{"compound": "Al₂O₃(11̄02) (α phase, clean surface)", "system": "surface Al atom (bonded to 5 O, and to Br of the adsorbate; 0.1 Å below the adsorbate-free surface's top heavy atom) beside reacted HBr (split into Br (on Al) and H (on O)), surface concentration Γ = 0.82 nm⁻²", "method": "PBEsol ΔSCF on r2SCAN+rVV10 geometries", "remark": "its lab check passed, but had no case like this; other products may be lower", "Al 2p3/2 BE shift from the substrate signal [eV]": 0.04}
{"compound": "reaction 2 Ni(dmap)2(g) + 13 AlH(CH3)2(g) → Ni2Al3(s) + 4 Al(dmap)(CH3)2(g) + 6 Al(CH3)3(g) + 13/2 H2(g)", "system": "dmap: 1-dimethylamino-2-propoxide", "method": "optB88-vdW//rev-vdW-DF2", "remark": "this method missed its lab check, putting depositions too far uphill", "reaction energy without zero-point or thermal corrections [eV]": -16.72, "Gibbs reaction energy at 200 °C, all gases at 1 bar each [eV]": -15.66, "Gibbs reaction energy at 300 °C, all gases at 1 bar each [eV]": -15.52, "Gibbs reaction energy at 400 °C, all gases at 1 bar each [eV]": -15.39}
{"compound": "ordered inverse spinel Zn₂SnO₄", "space_group": "P4₁22", "system": "Sr atom occupying a Sn lattice site", "method": "DD-RSH-CAM", "300 K emission peak width (FWHM) for capture of a VBM hole by the -1 charge state [eV]": 0.65}
{"compound": "GaN", "space_group": "P63mc", "system": "S on N's site at the threading edge (a-type) dislocation, Burgers vector 1/3⟨11-20⟩, line along [0001], glide plane (1-100), core structure: 8 ring, one defect per 10.4 Å of line", "method": "HSE06 on r2SCAN geometries", "remark": "the same calculation in r2SCAN missed its lab check in Si; the clean core has a lower form, which was corrected for; the core shifts or is rebuilt, so it depends on the defects' spacing", "binding energy to the dislocation in charge state +1 (positive = attractive) [eV]": 2.02}
{"compound": "reconstructed SrO-terminated tetragonal SrTiO₃(001) after hydroxylation, with bridging OH on two Sr and lattice OH, carrying 5.0 adsorbed HF per nm²", "system": "removal of one surface atom as H2O(g), 1.21 nm² surface cell", "method": "r2SCAN+rVV10", "remark": "not checked against measurements; a rebuilt layer, which a real surface needn't reach; an upper bound", "removal energy at the easiest site found, with any ligands taken from the surface [eV]": 0.85}
{"compound": "amorphous indium gallium zinc oxide with an atomic ratio of In:Ga:Zn = 2:3:1", "system": "Ga atom (bonded to 4 O; 3.45 Å from the defect) at interstitial H (charge -1; as a hydroxyl; nearest metals Ga at 2.4 Å, Ga at 2.5 Å, In at 2.6 Å, Ga at 2.7 Å and In at 2.9 Å)", "method": "HSE06 on r2SCAN geometries", "remark": "such values missed their lab check; a learned potential made the glass; it may ionize in a larger cell; metals trap two of the electrons, and in HSE06 such forms are almost never as stable as charge +1", "⁷¹Ga QCC (C_Q) [MHz]": -10.7}
{"compound": "dissociation of Ru(CO)₅* into Ru(CO)₄* and CO* on the Al-terminated RuAl(100) slab precovered by CO at 6.2 per nm²", "system": "surface cell area 1.61 nm²", "method": "r2SCAN+rVV10//rev-vdW-DF2", "remark": "the same calculation in rev-vdW-DF2 missed its lab check on clean surfaces' barriers; any barrier to entering the layer is left out", "ETS relative to the gas-phase reactant [eV]": -1.94}
{"compound": "Hf_In defect near the interface between amorphous HfO₂ and the amorphous In₃GaZn₂O₈ beneath it", "system": "d = 1.5 Å from interface 1 into a-In₃GaZn₂O₈, local coordination 5 × O", "method": "HISS", "remark": "one site in one model; shallow levels aren't counted", "lowest-formation-energy charge state across the whole amorphous In₃GaZn₂O₈ band gap [e]": 1}
{"compound": "H loss from SiH₃Cl* to give SiH₂Cl* and H* on the Si-terminated (112) facet of tetragonal-phase WSi₂ already carrying 8.0 Cl adatoms per nm²", "system": "surface cell area 1.24 nm²", "method": "r2SCAN+rVV10//rev-vdW-DF2", "remark": "the same calculation in rev-vdW-DF2 missed its lab check on clean surfaces' barriers; the layer has a lower arrangement that the search missed; the surface itself rearranges; the layer rearranges into a higher form than its reference, and a lower one may exist; may include a further rebuilding of the surface; the clean surface's value is doubtful; it binds differently on the clean surface", "ΔEa,app (covered − clean), with gas-phase reference states [eV]": 1.22}
{"compound": "SiC", "space_group": "P6₃mc", "system": "Si interstitial at the Si-core 90° basal Shockley partial dislocation, 4H polytype, Burgers vector 1/3⟨1-100⟩, line along ⟨11-20⟩, glide plane (0001), core structure: glide set, with the single-period reconstruction, one defect per 12.3 Å of line", "method": "DFT (r2SCAN)", "distance r from the core center, most stable site, charge state 0 [angstrom]": 0.6, "excess Voronoi volume, in the undecorated dislocation core, of the lowest-energy site for defect charge 0 [%]": 9.0}
{"compound": "bond-breaking step CH₃CH₂I* → C₂H₅* + iodine adatom on iridium (111) with a preadsorbed PF₃ density of 2.9 nm⁻²", "system": "surface cell area 1.03 nm²", "method": "harmonic transition-state theory on RPBE//rev-vdW-DF2", "log10 k_fwd (s⁻¹) at 200 °C": 2.2, "log10 k_fwd (s⁻¹) at 300 °C": 4.0, "log10 k_fwd (s⁻¹) at 400 °C": 5.3, "log10 kb (s⁻¹ per site, unit coverages) at 300 °C": -2.5}
{"compound": "amorphous indium gallium zinc oxide with an atomic ratio of In:Ga:Zn = 3:1:2", "system": "O atom (bonded to 1 In, 1 Ga and 2 Zn; 3.32 Å from the defect) at an O vacancy holding one H (charge +1; as H on metal; the missing O was bonded to 1 In and 2 Zn; nearest metals Zn at 1.9 Å, Zn at 2.0 Å, In at 2.1 Å, In at 3.3 Å and Ga at 3.4 Å)", "method": "HSE06 on r2SCAN geometries", "remark": "such values missed their lab check; a learned potential made the glass", "C_Q(¹⁷O) [MHz]": 1.76}
{"compound": "H elimination from Mo((CH₃)₃CN)2(N(CH₃)₂)2* to Mo(CH₃C(CH₂)(CH₃)N)((CH₃)₃CN)(N(CH₃)₂)2* + H* on the Mo(110) slab precovered by 9.1 CO species per nm²", "system": "surface cell area 1.75 nm²", "method": "rev-vdW-DF2", "remark": "this method missed its lab check on clean surfaces' barriers; the barrier may be far too high, as the path may not begin at the reactant's lowest pose; it binds differently on the clean surface", "ΔEa,app (covered − clean), with gas-phase reference states [eV]": 4.33}
{"compound": "AlN", "system": "C atom occupying a N lattice site complexed with a Ca atom occupying an Al lattice site, charge +1, spin 1/2, about Cs symmetry, nucleus: Ca with 3 N at 2.17 to 2.23 Å and 1 C at 2.31 Å, part of the defect, 2.23 Å from the atom with the most spin", "method": "PBEsol on HSE06 geometries", "remark": "this charge is never the stable one", "spin-up minus spin-down electron count in the atom's Voronoi cell [electrons]": 0.047}
{"compound": "bare GaSb(110) surface", "system": "reaction H2S(g) → SH* + H* (dissociative adsorption; SH goes to the Ga atom and H to the Sb atom) at two bonded surface atoms (bare Ga and bare Sb), 1.58 nm² surface cell", "method": "r2SCAN+rVV10", "S–Ga distance for the bond formed in the reaction, in the product [angstrom]": 2.24, "H–Sb distance for the bond formed in the reaction, in the product [angstrom]": 1.71}
{"compound": "monoclinic HfO₂", "system": "O vacancy complexed with an interstitial H atom, O site in a shell of 3 Hf, mean radius 2.08 Å, charge states +1 and 0 with net moments of 0 μB and 1 μB respectively", "method": "DD-r2SCAN", "remark": "one charge is never the lowest (negative U); from an extrapolated curve; such barriers missed their lab check, and real ones can be far lower", "Eb,n (classical, CC diagram, q = +1 before capture) [eV]": 0.00, "Marcus electron-capture barrier, q = +1 [eV]": 0.01}
{"compound": "the gas-phase protolysis Ni(CH2CHCH2)Cp + CH3CH2OH → Ni(CH2CHCH2)(CH3CH2O) + CpH", "method": "ωB97X-D3(BJ)", "Ni–C interatomic distance for the bond that reacts in the first reactant [angstrom]": 2.08, "Ni-C Mayer BO (reacting bond, reactant 1)": 1.74, "first reactant's Hirshfeld charge on nickel [e]": 0.10, "R_H–O (reacting bond in reactant 2) [angstrom]": 0.96, "second-reactant Mayer bond order for the H–O bond that undergoes reaction": 0.98}
{"compound": "gas-phase ion-pair formation e⁻ + InMe(NHtBu) → InMe⁻ + NHtBu⁺ (rearranged) + e⁻", "method": "CCSD(T)//ωB97X-D3(BJ)", "remark": "not checked against measurements", "thermochemical threshold at 0 K [eV]": 6.28}
{"compound": "homoepitaxial Ru adatom at the A step of Ru(0001) (square microfacet, W in every third edge site)", "method": "transition-state theory on RPBE with PBEsol's prefactor", "remark": "the same calculation in r2SCAN+rVV10 missed its lab check on barriers; the added element's arrangement is assumed", "hop-over (roll-over) step-descent rate per path at 25 °C [s⁻¹]": 0.017, "hop-over (roll-over) step-descent rate per path at 100 °C [s⁻¹]": 13, "hop-over (roll-over) step-descent rate per path at 250 °C [s⁻¹]": 24000, "hop-over (roll-over) step-descent rate per path at 400 °C [s⁻¹]": 1.6e+06}
{"compound": "Si", "system": "substitutional Ge impurity complexed with an interstitial C atom, μ_tot(q = +1) = 1 μB, μ_tot(q = 0) = 0 μB", "method": "DD-r2SCAN + one-dimensional multiphonon theory with HSE06 coupling", "remark": "from an extrapolated curve; other routes probably dominate; such values missed their lab check badly, and real capture can be far faster", "σp (direct multiphonon, 300 K, q = 0) [cm²]": 5e-16}
{"compound": "α-cristobalite SiO₂(101) slab with single (Q3) silanols at a coverage of 4.9 nm⁻²", "system": "N atom (in C8H19MoN2S; bonded to C and Mo; one of 2 alike) of the adsorbed product of the step O-Mo(NtBu)2(NMe2)* + H2S → O-Mo(NtBu)2(SH)* + HNMe2 (earlier: Mo(NtBu)2(NMe2)2 binds at O-H and loses NMe2 as HNMe2), surface concentration Γ = 0.61 nm⁻²", "method": "r2SCAN on r2SCAN+rVV10 geometries", "remark": "the product may have lower forms", "atoms-in-molecules (AIM) charge on N in the ground state [e]": -1.11, "Bader atomic charge q(N) in the core-hole final state, hole charge counted [e]": -1.04, "adsorbate's uptake of Bader electrons in response to core ionisation (overstates the charge transfer)": 0.16, "difference between the highest and lowest initial-state N 1s shifts of like atoms [eV]": 0.18}
{"compound": "O diffusion along the Σ17 (410)[001] symmetric tilt grain boundary in fcc Cu", "method": "DFT (r2SCAN)", "remark": "this method missed its lab check", "activation energy for diffusion along [001] (including any defect formation energy) [eV]": 0.43, "activation energy for diffusion along [14̄0] (including any defect formation energy) [eV]": 1.33, "minimum activation energy over directions, referenced to bulk diffusion [eV]": -0.17, "ΔQ + E_seg for the direction of lowest activation energy, with ΔQ = Qgb − Q_bulk [eV]": -1.48}
{"compound": "C on Ga's site with added H near the interface of Si3N4 on the polar faces of GaN", "system": "Si₃N₄/GaN interface 1, gallium-polar (0001) orientation of the GaN, 0.5 Å into the GaN", "method": "TASK", "remark": "one site in one model; shallow levels aren't counted; includes a wider rearrangement of the stack", "energetically favoured charge state with EF at the top of the GaN valence band [e]": 2, "equilibrium charge state with EF at the conduction band edge of GaN [e]": -1}
{"compound": "O-adsorbed InP(110) (θ = 12.2 O/nm², initially adsorbate-free surface)", "system": "removal of one surface atom as In(g), 1.47 nm² surface cell", "method": "rev-vdW-DF2//r2SCAN+rVV10", "remark": "not checked against measurements; a rebuilt layer, which a real surface needn't reach; an upper bound", "removal energy at the easiest site found, with any ligands taken from the surface [eV]": 4.32}
{"compound": "gas-phase adduct of MoO(OH)Cl₃ with H₂O preceding protonolysis to MoO(OH)₂Cl₂ and HCl", "system": "2S+1 = 1", "method": "PW6B95-D3(BJ)//ωB97X-D3(BJ)", "remark": "not checked against measurements", "ΔH_298 with respect to the isolated reactants [kJ/mol]": -59.7}
{"compound": "cyclo[CH(SiCl₃)CHCHCHCH] adsorbed on a Mo/Si-terminated tetragonal MoSi₂(110) slab", "method": "r2SCAN+rVV10//rev-vdW-DF2", "remark": "the same calculation in rev-vdW-DF2 missed its lab check on binding energies; some starts fell apart, so it may be short-lived", "G_ads (harmonic), 10 Pa, 200 °C [eV]": -0.42, "G_ads (harmonic), 10 Pa, 300 °C [eV]": -0.10, "G_ads (harmonic), 10 Pa, 400 °C [eV]": 0.21}
{"compound": "H abstraction from adsorbed SiH₂OC(CF₃)(CHC(CF₃)(O)), giving SiHOC(CF₃)(CHC(CF₃)(O))* + H*, on Rh(100)", "method": "harmonic transition-state theory on r2SCAN+rVV10//rev-vdW-DF2", "remark": "the same calculation in rev-vdW-DF2 missed its lab check on barriers; the saddle is mainly another motion than the bond's breaking; further bonds break past the saddle", "log10 k_fwd (s⁻¹) at 200 °C": 12.5, "log10 k_fwd (s⁻¹) at 300 °C": 12.5, "log10 k_fwd (s⁻¹) at 400 °C": 12.5, "log10 kb (s⁻¹ per site, unit coverages) at 300 °C": 2.0}
{"compound": "gaseous SiCl3(iPr-amd)", "system": "name: trichloro(N,N'-diisopropylacetamidinato)silane", "method": "ωB97X-D3(BJ)", "E_ZPE [eV]": 6.913}
{"compound": "monoclinic Ga₂O₃", "system": "S atom occupying an O lattice site complexed with a S atom occupying an O lattice site, charge +1, spin 1/2, on the O site with 3 Ga at a mean 1.91 Å and the O site with 3 Ga at a mean 1.91 Å, about Ci symmetry, nucleus: Ga with 5 O at 1.91 to 2.12 Å and 1 S at 2.31 Å, 2.31 Å from the atom with the most spin, mean of 2 alike", "method": "r2SCAN on HSE06 geometries", "remark": "this charge is never the stable one", "⁶⁹Ga quadrupole coupling constant [MHz]": -12.7, "spin-up minus spin-down electron count in the atom's Voronoi cell [electrons]": -0.003}
{"compound": "pristine (110) facet of GaP", "system": "recoil ejection of Ga from the surface, 1.25 nm² slab at 0 K, Ga launched at 7.103 eV along the outward normal from 0.60 Å below the top atom, 3 bonds to substrate P, single run", "method": "r2SCAN molecular dynamics", "backward pull on the Ga atom 109.97 fs into the trajectory [eV/Å]": 1.11, "backward pull on the Ga atom 134.38 fs into the trajectory [eV/Å]": 0.91, "backward pull on the Ga atom 159.42 fs into the trajectory [eV/Å]": 0.70}
{"compound": "amorphous In2O3", "system": "In atom (with a share of the trapped electrons; neighbours O at 2.12, 2.14, 2.22 and 2.25 Å; nearest metal In at 3.16 Å; 2.46 Å from the defect) at interstitial H (charge -1; as a hydroxyl; nearest metals In at 2.5 Å, In at 2.7 Å, In at 2.8 Å, In at 2.9 Å and In at 2.9 Å)", "method": "r2SCAN ΔSCF", "remark": "not checked against measurements; a learned potential made the glass; it may ionize in a larger cell; metals trap two of the electrons, and in HSE06 such forms are almost never as stable as charge +1; includes a lasting rearrangement of the glass; without the cell's charged background, about 0.2 eV higher per unit of positive charge", "ΔBE(In 3d) relative to the In mean in the defect-free film [eV]": -0.41}
{"compound": "Ge", "system": "substitutional Al impurity complexed with a substitutional N impurity, ground-state structure at each charge state q", "method": "hybrid DFT (HSE06)", "charge-state transition level (2−/0) referenced to the VBM [eV]": 0.50, "∂(ε(0/-2) − E_VBM)/∂P [meV/GPa]": 26, "pressure coefficient of EC − ε(0/-2) [meV/GPa]": 25}